First-principles data

formula & symmetry & method & remark & energy of formation [eV per atom] \\
\hline
magnesium hexafluorotitanate & P$\bar{3}$1c, no. 163 & LDA & doubtful: it includes the strain energy of another functional's geometry & -3.71 \\